Simulation summary

crystal, system, functional, remark, stable charge with the Fermi level at the VBM of 4H-SiC [e], stable charge with the Fermi level at the CBM of 4H-SiC [e]
an O vacancy near the interface of SiO2 on 4H-SiC(1-100), "0.3 Å into the amorphous SiO2 from interface 2, at a site bonded to 2 Si", HSE06, one site in one model; shallow levels aren't counted, 2, 0.00